Computed values

## hydrogen interstitial defect in amorphous In-Ga-Zn oxide of metal composition In:Ga:Zn = 1:2:1, averaged over samples, E_F at the CBM, relative to ½H2
HSE06 results
remark: a learned potential made the glass; the activation energy is too high, to judge by measurements
sum of the lowest formation energy and the long-range migration barrier, charge +1: 0.41 eV

## interstitial H in amorphous In-Sn-Zn oxide (In:Sn:Zn = 1:1:1), 150-atom sample no. 3, Fermi level at the conduction band minimum, against ½H2
HISS results
remark: a learned potential made the glass; the activation energy is too high, to judge by measurements on In-Ga-Zn oxides
sum of the lowest formation energy and the long-range migration barrier, charge +1: 0.23 eV

## hydrogen interstitial (H_i) in amorphous In-Sn oxide with In:Sn = 5:1, averaged over samples, E_F at the CBM, relative to ½H2
HSE06 results
remark: a learned potential made the glass; the activation energy is too high, to judge by measurements on In-Ga-Zn oxides
sum of the lowest formation energy and the long-range migration barrier, charge +1: -0.38 eV

## hydrogen interstitial (H_i) in amorphous In-Sn oxide with In:Sn = 9:1, 153-atom cell, configuration 4, Fermi energy at the conduction band edge, ½H2 reference
r2SCAN results
remark: a learned potential made the glass; the activation energy is too high, to judge by measurements on In-Ga-Zn oxides
sum of the lowest formation energy and the long-range migration barrier, charge +1: -0.36 eV